Ga7Sb5As2 (R3m) by r²SCAN (remark: without LO-TO splitting) => highest optical phonon frequency at Γ 255 cm-1
CsPdCl3 (C2/m) by r²SCAN (remark: without LO-TO splitting) => highest optical phonon frequency at Γ 345 cm-1
KRhSe2 (R3m), (0001) plane strained biaxially by +3%, remaining dimensions unchanged by GGA-PBEsol (remark: without LO-TO splitting) => highest optical phonon frequency at Γ 227 cm-1
Hf3NbC4 (Pm-3m) by HSE03 (remark: without LO-TO splitting) => highest optical phonon frequency at Γ 604 cm-1
CaRhGeSi2 (I4mm) by HSE (remark: without LO-TO splitting) => highest optical phonon frequency at Γ 368 cm-1
MgCd2S2Se (Imm2), under 1 GPa by HSE (remark: without LO-TO splitting) => highest optical phonon frequency at Γ 340 cm-1
Sr2CaPbTe4 (P2/m), +1.5% strain along [001], no Poisson relaxation by MACE-MPA-0 (machine-learned potential) (remark: without LO-TO splitting) => highest optical phonon frequency at Γ 161 cm-1
SrHfNiAs2 (I-4m2) by GGA-PBEsol (remark: without LO-TO splitting) => highest optical phonon frequency at Γ 247 cm-1
A15 V3Sn, biaxial ε_∥ = +0.5%, (001) plane by HSE (remark: without LO-TO splitting) => highest optical phonon frequency at Γ 267 cm-1
ScGa3O6 (P-6m2) by GGA-PBEsol (remark: without LO-TO splitting) => highest optical phonon frequency at Γ 789 cm-1
SnSi5 (P3m1) by GFN1-xTB (tight binding) (remark: without LO-TO splitting) => highest optical phonon frequency at Γ 466 cm-1
SrAl4S7 (C2/c), uniaxial strain ε = -2% along [010] by r²SCAN (remark: without LO-TO splitting) => highest optical phonon frequency at Γ 530 cm-1